PtBa<sub>2</sub> (space group P-3m1, trigonal) | PBE | density 5.65 g/cm³ | energy above competing phases -51 meV/atom | cohesive energy 3.77 eV/atom | states at Fermi level 0.48 per eV per atom
rock salt lutetium monosulfide (space group Fm-3m, cubic) | PBE | density 8.81 g/cm³ | cohesive energy 5.43 eV/atom | states at Fermi level 0.43 per eV per atom
AlNaGe<sub>2</sub>O<sub>6</sub> (space group C2, monoclinic) | r²SCAN | density 4.40 g/cm³ | energy above competing phases 56 meV/atom | cohesive energy 5.15 eV/atom
Y<sub>3</sub>O<sub>4</sub>I (space group Cmcm, orthorhombic) | r²SCAN | density 5.32 g/cm³ | energy above competing phases 21 meV/atom | cohesive energy 6.65 eV/atom
CrUO5(SO4) (space group P-1) | r²SCAN+rVV10 | density 4.41 g/cm³ | energy above competing phases 44 meV/atom | cohesive energy 5.32 eV/atom
Ac3Au2Si2 (space group Immm) | r²SCAN | density 9.52 g/cm³ | cohesive energy 4.62 eV/atom | states at Fermi level 0.542 per eV per atom
YRhO3 (space group R-3c) | r²SCAN | density 6.98 g/cm³ | energy above competing phases 96 meV/atom | cohesive energy 5.96 eV/atom
scheelite-type yttrium orthovanadate (space group I4<sub>1</sub>/a, tetragonal) | r²SCAN | density 4.78 g/cm³ | energy above competing phases 23 meV/atom | cohesive energy 6.63 eV/atom; vs experiment: YVO4 (zircon, I41/amd): density = 4.23 g/cm³ (single crystal)